DFT results

At the transition-state theory on ωB97M-V//r2SCAN+rVV10 level, the reaction O-H* + Ru(cymene)(chd) → O-Ru(cymene)(chd·H)* (Ru(cymene)(chd) = (1,3-cyclohexadiene)(p-cymene)ruthenium) at a full inhibitor layer of (dimethylamino)trimethylsilane (bound by SiMe3(NMe2) + H* → SiC3H9* + C2H7N; 0.7 per nm²) on methyl-functionalized amorphous SiO2 (model of SiOCH) with 2.8 Si-CH3/nm² and 1.4 OH/nm² (10 Pa gas pressure, 1.45 nm² cell) (remark: not checked against measurements; from a constrained structure, not a true saddle; one patch of a glass that a learned potential made; the slab may have a lower form; with estimated vibrations) shows an Arrhenius activation energy referenced to the adsorbed state at 250 °C of 1.77 eV, a log k (base 10, k in s⁻¹) for the surface reaction from the adsorbed state at 250 °C of -5.2, a log10 of the reverse rate constant in s⁻¹ at 250 °C of -0.2 and a log10 of the site-normalised forward rate (s⁻¹) at 250 °C, reverse step neglected of -12.0.
According to transition-state theory on optB88-vdW//r2SCAN+rVV10, the reaction Hf(NMe2)4 → C8H23HfN4* + H* (by C-H scission; Hf(NMe2)4 = tetrakis(dimethylamido)hafnium) at a full inhibitor layer of butanoic acid (bound by nPrCOOH → C4H7O* + O* + ½ H2; 4.0 per nm²) on bare tungsten(110) (10 Pa gas pressure, 1.48 nm² cell) (remark: not checked against measurements; an unconfirmed saddle; with estimated vibrations) has an Arrhenius activation energy referenced to the adsorbed state at 250 °C of 0.67 eV, a log k (base 10, k in s⁻¹) for the surface reaction from the adsorbed state at 250 °C of 2.0 and a log10 of the reactive uptake coefficient at 250 °C of -6.6.
At the transition-state theory on rev-vdW-DF2//r2SCAN+rVV10 level, the reaction [C4H10N]H* + HfCp(NMe2)3 → [C4H10N]Hf(C5H5)(NMe2)2* + HNMe2 (HfCp(NMe2)3 = (cyclopentadienyl)tris(dimethylamido)hafnium) at a full inhibitor layer of butylamine (bound by BuNH2 → C4H11N*; 1.7 per nm²) on amorphous Si3N4 with 4.3 NH2 and 4.3 NH per 100 Å² of surface (10 Pa gas pressure, 1.16 nm² cell) (remark: not checked against measurements; an unconfirmed saddle; its edge-sharing tetrahedra may be unusually reactive; one patch of a glass that a learned potential made; other bonds change too; the slab has a lower form; with estimated vibrations) shows an Arrhenius activation energy referenced to the adsorbed state at 250 °C of 0.93 eV, a log k (base 10, k in s⁻¹) for the surface reaction from the adsorbed state at 250 °C of 3.0 and a log10 of the reactive uptake coefficient at 250 °C of -8.2.
According to transition-state theory on r2SCAN+rVV10, the reaction RuO4 → RuO3* + O* at a full inhibitor layer of CF3COOH (bound by CF3COOH → C2O2F3* + ½ H2; 5.6 per nm²) on clean (100)-oriented TiN surface (10 Pa gas pressure, 1.78 nm² cell) (remark: not checked against measurements; from a constrained structure, not a true saddle; its electronic state is in doubt; other bonds change too; the inhibitors move aside, over an unknown barrier; the top may be a constrained point on the way into the layer; with estimated vibrations) has an Arrhenius activation energy referenced to the adsorbed state at 250 °C of 1.41 eV, a log10 of the attempt frequency for reaction from the adsorbed state in s⁻¹ at 250 °C of 11.7, a log k (base 10, k in s⁻¹) for the surface reaction from the adsorbed state at 250 °C of -1.9 and a log10 of the site-normalised forward rate (s⁻¹) at 250 °C, reverse step neglected of -11.3.
According to transition-state theory on rev-vdW-DF2//r2SCAN+rVV10, the reaction C2H5* + H2 → C2H6 + H* at a full inhibitor layer of iodoethane (bound by EtI → C2H5* + I*; 2.7 per nm²) on bare copper(111) (10 Pa gas pressure, 1.48 nm² cell) (remark: r2SCAN+rVV10 missed its lab check on layers' densities and losses) has an Arrhenius activation energy referenced to the adsorbed state at 250 °C of 0.63 eV, a log k (base 10, k in s⁻¹) for the surface reaction from the adsorbed state at 250 °C of 3.9, a log10 of the reverse rate constant in s⁻¹ at 250 °C of -5.5, an activation energy from the local Arrhenius slope for gaseous product desorption at 250 °C of 0.21 eV, a 250 °C desorption rate constant of the gaseous product, as log10(k/s⁻¹) of 11.6 and a log10 of the reactive uptake coefficient at 250 °C of -8.3.
According to transition-state theory on r2SCAN+rVV10, the reaction Ru(dmpd)2 → C14H21Ru* + H* (by C-H scission; Ru(dmpd)2 = bis(2,4-dimethylpentadienyl)ruthenium) at a full inhibitor layer of (dimethylamino)trimethylsilane (bound by SiMe3(NMe2) → SiC5H14N* + ½ H2; 1.9 per nm²) on bare ruthenium(0001) (10 Pa gas pressure, 1.57 nm² cell) (remark: not checked against measurements; an unconfirmed saddle; the inhibitors move aside, over an unknown barrier; with estimated vibrations) has an Arrhenius activation energy referenced to the adsorbed state at 250 °C of 0.50 eV, a log10 of the attempt frequency for reaction from the adsorbed state in s⁻¹ at 250 °C of 12.3, a log k (base 10, k in s⁻¹) for the surface reaction from the adsorbed state at 250 °C of 7.5, a log10 of the reverse rate constant in s⁻¹ at 250 °C of 6.3 and a log10 of the reactive uptake coefficient at 250 °C of -9.3.
At the transition-state theory on r2SCAN+rVV10 level, the reaction O-H* + MoO2Br2 → O-MoO2Br* + HBr on a-HfO2 (6.7 OH/nm²) (10 Pa gas pressure, 1.19 nm² cell) (remark: this method missed its lab check on sticking probabilities; one patch of a glass that a learned potential made; with estimated vibrations) shows an Arrhenius activation energy referenced to the adsorbed state at 250 °C of 0.84 eV, a log10 of the attempt frequency for reaction from the adsorbed state in s⁻¹ at 250 °C of 13.1, a log k (base 10, k in s⁻¹) for the surface reaction from the adsorbed state at 250 °C of 5.0, a log10 of the reverse rate constant in s⁻¹ at 250 °C of 9.4 and a log10 of the reactive uptake coefficient at 250 °C of 0.0.
At the transition-state theory on HSE06-D3(BJ)//r2SCAN+rVV10 level, the reaction O-H* + PH2(tBu) → O-PH(tBu)* + H2 (PH2(tBu) = (tert-butyl)phosphine) on a-Al2O3 (7.2 OH/nm²) (10 Pa gas pressure, 1.11 nm² cell) (remark: r2SCAN+rVV10 missed its lab check on sticking probabilities; a lower path may exist; one patch of a glass that a learned potential made; the slab has a lower form; with estimated vibrations) shows an Arrhenius activation energy referenced to the adsorbed state at 250 °C of 2.49 eV, a log k (base 10, k in s⁻¹) for the surface reaction from the adsorbed state at 250 °C of -12.3, a log10 of the reverse rate constant in s⁻¹ at 250 °C of -7.2 and a log10 of the reactive uptake coefficient at 250 °C of -20.5.
According to transition-state theory on optB88-vdW//r2SCAN+rVV10, the reaction Mo(MeCp)(CO)2(NO) → O* + C8H7MoNO2* (Mo(MeCp)(CO)2(NO) = dicarbonyl(methylcyclopentadienyl)(nitrosyl)molybdenum) at a full inhibitor layer of acetylacetone (enol) (bound by Hacac → C5H7O2* + ½ H2; 3.3 per nm²) on bare molybdenum(110) (10 Pa gas pressure, 1.54 nm² cell) (remark: not checked against measurements; a higher saddle may lie on the way; the inhibitors move aside, over an unknown barrier; with estimated vibrations) has an Arrhenius activation energy referenced to the adsorbed state at 250 °C of 2.33 eV, a log k (base 10, k in s⁻¹) for the surface reaction from the adsorbed state at 250 °C of -12.8 and a log10 of the reactive uptake coefficient at 250 °C of -24.4.
According to transition-state theory on optB88-vdW//r2SCAN+rVV10, the reaction O-H* + MoO2Cl2 → O-MoO2Cl* + HCl on 2×1 reconstruction of Si(100) with one OH and one H coadsorbed on each dimer and OH at the same end of every dimer in a row (10 Pa gas pressure, 1.18 nm² cell) (remark: r2SCAN+rVV10 missed its lab check on sticking probabilities) has an Arrhenius activation energy referenced to the adsorbed state at 250 °C of 0.59 eV, a log k (base 10, k in s⁻¹) for the surface reaction from the adsorbed state at 250 °C of 7.2, a log10 of the reverse rate constant in s⁻¹ at 250 °C of 10.5 and a log10 of the reactive uptake coefficient at 250 °C of -2.5.